Computed values

| crystal | symmetry | theory | result |
|---|---|---|---|
| CsNi₂Se₃ | R3̄m, rhombohedral | r2SCAN+rVV10 | ρ 5.42 g/cm^3; formation energy with respect to competing phases 7 meV/atom; crystal binding energy relative to isolated atoms 3.78 eV/atom |
| Mn₂FeOF₅ | Cm, monoclinic | r2SCAN+rVV10 | ρ 4.40 g/cm^3; formation energy with respect to competing phases 54 meV/atom; crystal binding energy relative to isolated atoms 4.73 eV/atom |
| TbRhIn₅ | P4/mmm, tetragonal | PBE | ρ 8.45 g/cm^3; formation energy with respect to competing phases -17 meV/atom; D(EF) 0.35 per eV per atom |
| Li₆NiCl₈ | Fm3̄m, cubic | r2SCAN | ρ 2.41 g/cm^3; formation energy with respect to competing phases -1 meV/atom; crystal binding energy relative to isolated atoms 3.50 eV/atom |